Calculations on a (331) slab of Lu2IrAg in Fm-3m with r²SCAN+rVV10 yield a specific surface energy of 1.56 J/m².
Calculations on a (11-1) slab of grumiplucite (Bi2HgS4) in C2/m with r²SCAN+rVV10 yield a specific surface energy of 0.52 J/m².